{"compound": "Sm3NiGaS7", "space_group": "P63", "method": "DFT-r2SCAN", "shear modulus of elasticity [GPa]": 34.8, "Young's modulus (Y) [GPa]": 88.7, "Poisson ratio": 0.27, "theoretical density [g/cm3]": 5.25, "bulk modulus B [GPa]": 65.3, "universal anisotropy factor AU": 0.18}
{"compound": "orthorhombic V2NiPd3", "space_group": "Pmm2", "method": "DFT-r2SCAN", "shear modulus of elasticity [GPa]": 77.8, "Young's modulus (Y) [GPa]": 204, "Poisson ratio": 0.31, "theoretical density [g/cm3]": 9.73, "bulk modulus B [GPa]": 181, "universal anisotropy factor AU": 1.3}
{"compound": "Cd4SeS3", "space_group": "R3m", "method": "r2SCAN+rVV10", "shear modulus of elasticity [GPa]": 15.6, "Young's modulus (Y) [GPa]": 43.1, "Poisson ratio": 0.38, "theoretical density [g/cm3]": 5.02, "bulk modulus B [GPa]": 60.5, "universal anisotropy factor AU": 1.5}
{"compound": "monoclinic Tl2Mn(SeO4)2·6H2O", "space_group": "P21/c", "observed": "density = 3.833 g/cm³ (single crystal, 293 K)", "method": "r2SCAN+U", "shear modulus of elasticity [GPa]": 8.0, "Young's modulus (Y) [GPa]": 21.7, "Poisson ratio": 0.35, "theoretical density [g/cm3]": 3.91, "bulk modulus B [GPa]": 23.8, "universal anisotropy factor AU": 0.91}
{"compound": "orthorhombic ScSi2", "space_group": "Cmcm", "method": "DFT-r2SCAN", "shear modulus of elasticity [GPa]": 74.3, "Young's modulus (Y) [GPa]": 176, "Poisson ratio": 0.19, "theoretical density [g/cm3]": 3.32, "bulk modulus B [GPa]": 88.1, "universal anisotropy factor AU": 1.0}
{"compound": "orthorhombic Sr3Zn4", "space_group": "Immm", "method": "DFT-r2SCAN", "shear modulus of elasticity [GPa]": 10.2, "Young's modulus (Y) [GPa]": 27.5, "Poisson ratio": 0.34, "theoretical density [g/cm3]": 4.33, "bulk modulus B [GPa]": 28.6, "universal anisotropy factor AU": 1.0}
{"compound": "Zr3Rh", "space_group": "Cmcm", "observed": "Zr3Rh (amorphous): density = 7.53 g/cm³ (melt-spun metallic glass, nominal composition)", "method": "DFT-r2SCAN", "shear modulus of elasticity [GPa]": 32.8, "Young's modulus (Y) [GPa]": 89.4, "Poisson ratio": 0.37, "theoretical density [g/cm3]": 7.49, "bulk modulus B [GPa]": 110, "universal anisotropy factor AU": 0.61}
{"compound": "monoclinic Ni2Sb3Te", "space_group": "Pm", "method": "DFT-r2SCAN", "shear modulus of elasticity [GPa]": 45.6, "Young's modulus (Y) [GPa]": 117, "Poisson ratio": 0.29, "theoretical density [g/cm3]": 7.83, "bulk modulus B [GPa]": 91.5, "universal anisotropy factor AU": 0.55}
{"compound": "trigonal AgPdAsO6", "space_group": "P-31c", "method": "DFT-r2SCAN", "shear modulus of elasticity [GPa]": 64.0, "Young's modulus (Y) [GPa]": 167, "Poisson ratio": 0.30, "theoretical density [g/cm3]": 6.47, "bulk modulus B [GPa]": 132, "universal anisotropy factor AU": 0.75}
{"compound": "orthorhombic Ba4CuAg3", "space_group": "Pmm2", "method": "DFT-r2SCAN", "shear modulus of elasticity [GPa]": 10.4, "Young's modulus (Y) [GPa]": 27.0, "Poisson ratio": 0.30, "theoretical density [g/cm3]": 5.47, "bulk modulus B [GPa]": 21.3, "universal anisotropy factor AU": 0.62}
{"compound": "orthorhombic Ca2AgAu", "space_group": "Pmc21", "method": "DFT-r2SCAN", "shear modulus of elasticity [GPa]": 19.2, "Young's modulus (Y) [GPa]": 50.6, "Poisson ratio": 0.32, "theoretical density [g/cm3]": 6.19, "bulk modulus B [GPa]": 45.5, "universal anisotropy factor AU": 0.43}
{"compound": "tetragonal Y2MgHf", "space_group": "P4/mmm", "method": "DFT-r2SCAN", "shear modulus of elasticity [GPa]": 32.3, "Young's modulus (Y) [GPa]": 79.7, "Poisson ratio": 0.23, "theoretical density [g/cm3]": 5.76, "bulk modulus B [GPa]": 50.0, "universal anisotropy factor AU": 1.3}
{"compound": "orthorhombic Th3Tl5", "space_group": "Cmcm", "method": "DFT-r2SCAN", "shear modulus of elasticity [GPa]": 29.7, "Young's modulus (Y) [GPa]": 78.9, "Poisson ratio": 0.33, "theoretical density [g/cm3]": 12.5, "bulk modulus B [GPa]": 76.4, "universal anisotropy factor AU": 0.05}
{"compound": "monoclinic Cu3In3O8", "space_group": "P21/c", "method": "DFT-r2SCAN", "shear modulus of elasticity [GPa]": 56.0, "Young's modulus (Y) [GPa]": 149, "Poisson ratio": 0.33, "theoretical density [g/cm3]": 6.50, "bulk modulus B [GPa]": 141, "universal anisotropy factor AU": 0.43}
{"compound": "hexagonal LaCo3Cu2", "space_group": "P6/mmm", "method": "DFT-r2SCAN", "shear modulus of elasticity [GPa]": 48.7, "Young's modulus (Y) [GPa]": 128, "Poisson ratio": 0.31, "theoretical density [g/cm3]": 8.21, "bulk modulus B [GPa]": 115, "universal anisotropy factor AU": 0.12}
{"compound": "monoclinic Co2Sn3", "space_group": "C2/c", "method": "DFT-r2SCAN", "shear modulus of elasticity [GPa]": 45.1, "Young's modulus (Y) [GPa]": 116, "Poisson ratio": 0.29, "theoretical density [g/cm3]": 8.29, "bulk modulus B [GPa]": 88.1, "universal anisotropy factor AU": 1.5}